Simulation summary

## MgZn5Se6 [No. 156]
MACE-MPA-0+D3(BJ) (machine-learned potential) results
remark: without LO-TO splitting
top zone-centre optical mode: 312 cm-1

## K2AsF5 [No. 107]
r²SCAN results
remark: doubtful
reciprocal of the direction-averaged inverse hole effective mass: 5.764 m₀

## Cs2Rb6TeSe3 [No. 42]
SevenNet-0 (machine-learned potential) results
compression modulus: 13 GPa

## ordered Hf0.5Ti0.5Ga [No. 123]
r²SCAN-L results
average volume per atom: 16.8 A^3/atom